Within DFT (r2SCAN), hexagonal KMg₃SbTe₂ (space group #194) is found to have a ρ_calc of 3.49 g/cc, an energy relative to competing phases of 10 meV/atom and an E_coh per atom of 2.79 eV/atom. tetragonal K₂YHfAu₄ (space group #123) was studied in DFT (PBEsol), where its ρ_calc equals 9.46 g/cc, its energy relative to competing phases equals 161 meV/atom and its total DOS at the Fermi energy equals 0.42 per eV per atom. Within DFT (r2SCAN), orthorhombic Ca₃MgTe₄ (space group #65) is found to have a ρ_calc of 4.39 g/cc, an energy relative to competing phases of 39 meV/atom and an E_coh per atom of 3.80 eV/atom. rhombohedral Sc₄C₃ (space group #166) was studied in r²SCAN+rVV10, where its ρ_calc equals 3.56 g/cc, its energy relative to competing phases equals 133 meV/atom and its E_coh per atom equals 6.25 eV/atom. Within r²SCAN+rVV10, orthorhombic AgMgF₃ (space group #62) is found to have a ρ_calc of 5.38 g/cc, an energy relative to competing phases of -12 meV/atom and an E_coh per atom of 4.33 eV/atom. Within HSEsol, SrAg15ZnGa8Al7Se32 (space group P-4) is found to have a ρ_calc of 5.36 g/cc and an energy relative to competing phases of 35 meV/atom. Within DFT (PBEsol), rhombohedral Zn₃Ge₅Re₄O₆N₁₀ (space group #160) is found to have a ρ_calc of 8.74 g/cc and an energy relative to competing phases of -12 meV/atom. CaPd2As2 (space group Pccn) was studied in DFT (r2SCAN), where its ρ_calc equals 7.05 g/cc, its energy relative to competing phases equals 14 meV/atom, its E_coh per atom equals 4.01 eV/atom and its total DOS at the Fermi energy equals 0.36 per eV per atom.